r2SCAN gives β-niobium subnitride a hyperbolic bandwidth of 0.00 eV, a chroma of 2, a perceptual lightness L* of 79, a colour coordinate a* of 1, a b* of 2 and a smallest principal plasma frequency ħω_p of 3.55 eV. r2SCAN gives Mn₂₀W₃C₆ (R3̄m) a hyperbolic bandwidth of 0.00 eV, a chroma of 2, a perceptual lightness L* of 80.1, a colour coordinate a* of -1, a b* of 2 and a smallest principal plasma frequency ħω_p of 1.20 eV.